Computed values

clean Ru(0001) compared with amorphous HfO2 with an OH density of 6.7 nm⁻², initial uptake of tricarbonyl(trimethylenemethane)ruthenium after the inhibitor butanal (100 Pa; a full layer wherever it stays), precursor at 10 Pa by transition-state theory on rev-vdW-DF2//r²SCAN+rVV10 (no better than guessing on published processes) (remark: this method missed its lab check on sticking probabilities; first steps on ideal surfaces, not a film's selectivity; one patch of a glass that a learned potential made; the limits are for a further step that takes 1 s or no time; this approach missed its lab check on selectivity; uptake on HfO2 is rough; uptake on Ru(0001) may be too high) -> lower bound on log10 of the ratio of uptake rates, Ru(0001) to HfO2, at 150 °C 0.1, lower bound on log10 of the ratio of uptake rates, Ru(0001) to HfO2, at 250 °C 0.2, lower bound on log10 of the ratio of uptake rates, Ru(0001) to HfO2, at 350 °C 0.2, orders of magnitude by which uptake on Ru(0001) is faster than on HfO2 at 150 °C, upper limit 2.6, orders of magnitude by which uptake on Ru(0001) is faster than on HfO2 at 250 °C, upper limit 2.6, orders of magnitude by which uptake on Ru(0001) is faster than on HfO2 at 350 °C, upper limit 2.0